Computed values

As measured, Mn4N (Pm-3m) at ambient pressure has a saturation moment per atom of 0.194 μB. At the hybrid DFT (HSE06) level, epsilon-Mn$_{4}$N (under 12 GPa) shows a magnetic moment per atom of 2.99 μ_B/atom. At the DFT (r2SCAN) level, NbCr$_{2}$C$_{2}$ (R$\bar{3}$m, #166) ([1$\bar{1}$00] axis strained uniaxially by +1.5%) shows a lowest zone-centre optic mode frequency (negative when imaginary) of 133.2 1/cm. At the DFT (r2SCAN) level, Ga$_{2}$B$_{2}$As$_{3}$Sb (Cm, #8) shows a D$_{calc}$ of 5.513 g cm⁻³, an average nearest-neighbor distance of 2.209 Å, a unit cell dimension a of 12.52 Å, a lattice parameter b of 3.738 Å, a cell length c of 6.629 Å and a cell angle beta (conventional cell) of 99.64 °. At the hybrid DFT (HSE06) level, Ba$_{4}$SiP (P4/mmm, #123) (remark: without LO-TO splitting) shows a top zone-centre optical mode of 212 1/cm.